Computed values

[RPBE] single Ru vacancy at the surface of an hcp Ru(112̄0) slab, larger supercell (160 sites), unreconstructed surface (remark: the same calculation in r2SCAN missed its lab check on pure metals' adatoms; uses lower magnetic states in which it wasn't relaxed; this ideal face wouldn't be stable in equilibrium): migration barrier (along [001]) = 0.80 eV, migration barrier (across [001]) = 1.54 eV
[HSE06 ΔSCF on r2SCAN geometries] amorphous InGaZnO4 (cooled at 270 K/ps), O atom (neighbours Zn at 1.98 Å (which has 4 O), Zn at 2.18 Å (4 O), In at 2.21 Å (6 O), In at 2.25 Å (6 O); 1.75 Å from the defect) at an O vacancy holding one H (charge +1; as H on metal; the missing O was bonded to 1 In, 1 Ga and 2 Zn; nearest metals Ga at 1.9 Å, Zn at 2.0 Å, In at 2.1 Å, Zn at 2.6 Å and Ga at 3.5 Å) (remark: not checked against measurements; a learned potential made the glass; without the cell's charged background, about 0.2 eV higher per unit of positive charge): core-level O 1s binding-energy shift (relative to its element's mean in the defect-free film) = -0.31 eV
[BEEF-vdW on rev-vdW-DF2 geometries] unmodified HfO₂(1̄11) in the monoclinic phase, ordered monolayer of the carboxylic acid C13H26O2 (R-COOH → RCOO* + H*, R = dodecyl, H* on a surface anion) (remark: not checked against measurements; a small difference, which magnifies errors): reaction energy per added molecule (on going from 2.29 to 4.58 per nm², negative if favourable) = -1.6 eV
[RPBE//rev-vdW-DF2] the reaction Sc(MeCp)* + H* → Sc* + MeCpH* on Al/Sc-terminated Al3Sc(111), MeCpH: 1-methylcyclopentadiene (remark: only an estimate, as no saddle converged): activation barrier from the separately adsorbed reactants = 3.07 eV
[rev-vdW-DF2] CH3 adsorbed on Al/Ni-terminated NiAl(110) precovered with 5.3 CH3 per nm², surface cell area 0.94 nm²: shortest bond from adsorbate C to surface Al = 2.18 Å, shortest bond from adsorbate C to surface Ni = 2.21 Å, C-H bond length within the adsorbate = 1.11 Å
[optB88-vdW//rev-vdW-DF2] *MoOCl → *MoO + *Cl over Mo(321) (remark: this method puts whole depositions too far uphill): reaction energy (each species adsorbed separately) = -0.42 eV
[LDA on r2SCAN+rVV10 geometries] wurtzite Al₀.₆₇Sc₀.₃₃N(0001) thin-film capacitor with its top and bottom Cu(111) electrodes shorted together, MFM stack with abrupt interfaces, single-domain FE of 8 cation layers, lower-fraction cation in ordered zigzag chains, FCC copper strained to the FE lattice (remark: the same calculation in r2SCAN+rVV10 missed its lab check; includes any change in the interface's bonding): change in the electron barrier on polarization switching (pointing away from the electrode minus toward it) = 0.29 eV
[r2SCAN+rVV10] hydroxylated α-cristobalite SiO₂(101) (single silanols, 4.9 OH/nm²), band of the bend of OH bonded to Si (mixed with the motion of the slab's own bonds; Si-O stretch of OH bonded to Si; the higher in wavenumber of 2 such; 3 modes per cell) at the reacting site before the step O-H* + HfBr4 → O-HfBr3* + HBr, cell area 1.6 nm² (remark: such values missed their lab check in r2SCAN+rVV10): harmonic wavenumber (intensity-weighted mean) = 981 cm-1, harmonic wavenumber with D in place of H = 770 cm-1
[PBEsol] Si3N4 in P63/m, β-Si3N4-type structure, in uniaxial strain normal to (10-10), lateral lattice held: true tensile stress (at 1.2% tensile strain) = 4.87 GPa, true tensile stress (at 3% tensile strain) = 12.0 GPa, true tensile stress (at 6% tensile strain) = 23.1 GPa, true tensile stress (at 9% tensile strain) = 33.2 GPa, true tensile stress (at 12% tensile strain) = 42.0 GPa, true tensile stress (at 15% tensile strain) = 49.0 GPa
[HSE06-D3(BJ)//r2SCAN+rVV10] non-crystalline Al₂O₃ with 7.2 surface OH groups per square nanometer, tetrakis(dimethylamido)hafnium adsorbed on a full inhibitor layer of ethanol (bound by EtOH + OH* → C2H5O* + H2O; 5.4 per nm²), less one molecule per cell,, 1.11 nm² supercell (remark: not checked against measurements; one patch of a glass that a learned potential made; the slab has a lower form): molecular adsorption energy (negative if bound) = -0.94 eV
[harmonic transition-state theory on rev-vdW-DF2] decomposition SiHF₃* → SiHF₂* + F* over MnP-structured RhSi (011), Si termination, axes b < a < c (remark: this method missed its lab check on barriers; only an estimate, as no saddle converged): log10 of the forward rate constant in s⁻¹ (200 °C) = 12.6, log10 of the forward rate constant in s⁻¹ (300 °C) = 12.3, log10 of the forward rate constant in s⁻¹ (400 °C) = 12.2, log10 of the backward rate constant in s⁻¹ (300 °C, per site at unit coverages) = 4.0, log10 of the reaction probability per collision from the gas (300 °C) = -0.9
[HSE06] a-InGaZnO (In:Ga:Zn = 1:2:1) with one O atom replaced by Cl, original O-site coordination: Ga, Zn and In at 1.85, 1.94 and 2.27 Å, respectively (remark: a learned potential made the glass; not checked against measurements; one site in one model): transition level below conduction band (+1/-1) = -0.69 eV
[HSE06] diamond cubic Si in Fd3̄m, substitutional Fe, charge -1, spin 5/2, about Td symmetry, nucleus: Si with 4 Si at 2.34 to 2.36 Å, 3.86 Å from the atom with the most spin, mean of 12 alike (remark: the isotropic part lacks core polarization): isotropic ²⁹Si hyperfine coupling a = -3.63 MHz, axial ²⁹Si hyperfine coupling b (A∥ = a + 2b) = -0.67 MHz
[B2GP-PLYP-D3(BJ)//ωB97X-D3(BJ)] the gas-phase ion-pair formation e⁻ + Rh(CO)2(NO) → Rh(CO)2⁻ + NO⁺ + e⁻ (remark: not checked against measurements): thermochemical threshold energy at 0 K = 9.01 eV
[RPBE//rev-vdW-DF2] the reaction Ti(CH3NCH2)(N(CH3)2)* → Ti(N(CH3)2)* + CH3NCH2* on Si-terminated C49-TiSi2(021) (axes a < c < b): activation barrier from the adsorbed reactant = 0.89 eV
[r2SCAN+rVV10] rock salt Zn0.67Mg0.33O with Ga on 12.5% of the cation sites and compensating vacancies on 6.25% of the cation sites, stress-free, one quasi-random Zn23Mg16Ga6O48 cell (remark: this method missed its lab check): energy relative to the wurtzite phase = -53.7 meV per formula unit
[ωB97M-V/C-PCM//B3LYP-D4] reaction CH₃C(O)OOH + GeH₃(GeH₃) → CH₃COOH + GeH₃(OGeH₃) in aqueous solution, 1 M in pure H2O, no dissociation, no explicit solvent waters (remark: checked against only a few measurements): Gibbs energy of reaction at 25 °C = -342.4 kJ/mol
[transition-state theory on optB88-vdW//r2SCAN+rVV10 (no better than guessing on published processes)] uncovered Ru(0001) compared with a SiOCH surrogate, methylated amorphous SiO₂ carrying 2.8 Si-bound CH₃ and 1.4 OH per nm², initial uptake of bis(ethylcyclopentadienyl)ruthenium after the inhibitor butylamine (100 Pa; a layer with a one-molecule gap in each cell wherever it stays), at 10 Pa precursor (remark: r2SCAN+rVV10 missed its lab check on sticking probabilities; first steps on ideal surfaces, not a film's selectivity; one patch of a glass that a learned potential made; the limits are for a further step that takes 1 s or no time; the slab may have a lower form; this approach missed its lab check on selectivity; uptake on Ru(0001) may be too high; uptake on SiOCH may be too high): lower limit of log10 of the uptake rate on Ru(0001) over that on SiOCH (150 °C) = 14.4, upper limit of log10 of the uptake rate on Ru(0001) over that on SiOCH (150 °C) = 18.1
[detailed balance with unit sticking on rev-vdW-DF2] HCN adsorbate on the Co/Si-terminated CoSi₂(110) facet (remark: this method missed its lab check on binding energies): log10 of the desorption rate constant in s⁻¹ (200 °C) = 2.2, log10 of the desorption rate constant in s⁻¹ (300 °C) = 4.8, log10 of the desorption rate constant in s⁻¹ (400 °C) = 6.6
[ωB97X-D3(BJ)] gaseous MoO2: dipole moment = 4.92 D
[HISS + transition-state theory with a kT/h prefactor] V_O near the amorphous-Al₂O₃/ZnO(112̄0) interface, 3.8 Å into the ZnO from interface 1, total charge +1, reaction: H in the O vacancy → the vacancy + H on a nearby anion (remark: one path at one site in one model; not checked against measurements): log10 of the zero-point-corrected forward rate per second (at 125 °C) = -16.2, log10 of the zero-point-corrected forward rate per second (at 400 °C) = -4.1
[LAK on r2SCAN geometries] amorphous oxide with a metal composition of In:Ga:Zn = 1:4:1, O atom (bonded to 2 Ga and 1 Zn; to 1 In, 1 Ga and 2 Zn without the defect; 3.48 Å from the defect) at an O vacancy (charge +2; the missing O was bonded to 1 In and 2 Ga; nearest metals Ga at 2.6 Å, In at 2.7 Å, Ga at 3.1 Å, Ga at 3.3 Å and Zn at 3.4 Å) (remark: such values missed their lab check; a learned potential made the glass; includes a lasting rearrangement of the glass): quadrupole coupling C_Q of ¹⁷O = -5.46 MHz
[r2SCAN+rVV10] substrate-free film of 10 cation planes cut parallel to (110) from a halite-type MgO crystal (Fm-3m), clean surface (remark: not checked against measurements): mean bond length of O bound to 4 cations (at the surface) = 2.06 Å, mean Bader charge of O bound to 4 cations (at the surface) = -1.64 e
[PBEsol] Al₀.₈₃Sc₀.₁₇N in the flat-layer P6_3/mmc-type hexagonal structure (planarity imposed), 33.3% of cation sites occupied by Ga, fully relaxed Al₂₄Ga₁₆Sc₈N₄₈ supercell, one special quasi-random structure: lattice constant a = 3.376 Å, lattice constant c = 4.361 Å
[HSE06-D3(BJ) on r2SCAN+rVV10 geometries] one N2 molecule on free-standing monolayer h-BN with a ten-atom hole (two fused rings) whose 8 rim atoms each carry one H, the relaxed defect's two sides differ, and one is called the upper (remark: r2SCAN+rVV10 missed its lab check on the few such cases measured; partly strain, at r2SCAN+rVV10's lattice constant): energy relative to the free gas (at the transition state for passing through) = 0.308 eV, barrier to pass through the sheet from its physisorption well on the upper side = 0.42 eV
[HSE06] epsilon-SnCu₃ in Pmmn, DFT-r2SCAN optimised structure, a_0 < c_0 < b_0: ballistic conductance per area (across the (111) plane) = 0.761 ×10¹⁵ S/m²
[ωB97M-V//ωB97X-D3(BJ)] gaseous (CH3)3CNCHCHNC(CH2)(CH3)2 (remark: not checked against measurements): adiabatic electron affinity (the anion is rearranged) = 1.86 eV
[PBE0-D3(BJ)//ωB97X-D3(BJ)] the gas-phase ion-pair formation e⁻ + In(CH2SiMe3)Cl2 → In(CH2SiMe3)Cl⁺ + Cl⁻ + e⁻ (remark: not checked against measurements): thermochemical threshold energy at 0 K = 6.94 eV
[LAK on r2SCAN geometries] amorphous oxide with a metal composition of In:Ga:Zn = 1:1:2, Ga atom (bonded to 4 O at 1.83 to 1.87 Å), melt-quench model no. 6, without defects (remark: such values missed their lab check; a learned potential made the glass): quadrupole coupling C_Q of ⁷¹Ga = -15.0 MHz
[scalar-relativistic r2SCAN] free pair of neutral hydrogen and arsenic atoms, in the lowest electronic state located: highest occupied orbital energy (0.05 Å apart) = -6.22 eV, highest occupied orbital energy (0.07 Å apart) = -6.18 eV, highest occupied orbital energy (0.1 Å apart) = -6.16 eV, highest occupied orbital energy (0.125 Å apart) = -6.20 eV, highest occupied orbital energy (0.15 Å apart) = -6.26 eV, highest occupied orbital energy (0.2 Å apart) = -6.36 eV
[optB86b-vdW on r2SCAN geometries] RuAl in Pm-3m, W migration by the vacancy mechanism, on Al's site, paired with a vacancy of Al (remark: not checked against measurements; the vacancy wasn't relaxed in its final electronic state): solute-vacancy binding energy (positive if they attract) = -0.10 eV
[CCSD(T)//ωB97X-D3(BJ)] gaseous SiF2(NEt2), name: (diethylamido)difluorosilicon (remark: not checked against measurements): adiabatic ionization energy = 6.88 eV, vertical electron affinity = 0.88 eV, adiabatic electron affinity = 1.80 eV, anion vertical detachment energy = 2.70 eV